trigonal CaAl$_{2}$C$_{2}$ (P$\bar{3}$m1, no. 164) by optPBE-vdW => bulk modulus 124 GPa
tetragonal SrZn$_{2}$P (I$\bar{4}$m2, no. 119) by DFT-PBEsol => bulk modulus 58 GPa